First-principles data

Q: What does rVV10 give for DyIBr in P2<sub>1</sub>/m (lattice parameters set to LaIBr values)?
A: The calculated band gap is 0.00 eV.

Q: What does DFT (PBEsol) give for NaNCO in R3m (+2.4% biaxial strain in the (0001) plane)?
A: The mean electron effective mass is 0.66 m_e.